crystal	symmetry	system	functional	Zr donor ionization energy [eV]	acceptor level above the VBM [eV]	energy separation between the deepest defect level and the nearest band edge [eV]
delafossite AlAgO<sub>2</sub>	R-3m	zirconium replacing aluminum	r2SCAN+rVV10, against HSE06's band edges	0.13	2.70	0.13